r²SCAN run on amorphous InGaZnO4 with a low mass density of 5.24 g cm⁻³, Ga atom (neighbours O at 1.81, 1.87 and 1.87 Å; nearest metal Ga at 2.92 Å; 2.26 Å from the defect) with the most spin in its sphere at an O vacancy holding one H (charge 0; as H on metal; the missing O was bonded to 2 Ga and 1 Zn; nearest metals Ga at 1.7 Å, Zn at 2.0 Å, Ga at 2.3 Å, Zn at 3.0 Å and Zn at 3.4 Å) (remark: not checked against measurements; a learned potential made the glass; it may ionize in a larger cell; this method's Ga and In couplings were 30 to 70% too small in two measured radicals; the isotropic part lacks core polarization; this form is never the stable one in HSE06) finished: ⁶⁹Ga isotropic hyperfine coupling constant = 980 MHz, gallium-69 principal hyperfine value of least magnitude = 928 MHz, principal ⁶⁹Ga HFCC (middle in magnitude) = 930 MHz, largest-magnitude principal value of the ⁶⁹Ga hyperfine tensor = 1082 MHz
rev-vdW-DF2 run on bare Rh(111), ordered monolayer of the thiol C6H5F9S (R-SH → RS* + ½ H2, R = 1H,1H,2H,2H-perfluorohexyl), 2.3 molecules per nm², 1 per cell (remark: this kind of calculation missed its lab check; such changes were mostly too negative) finished: work function shift ΔΦ on coating = -0.09 eV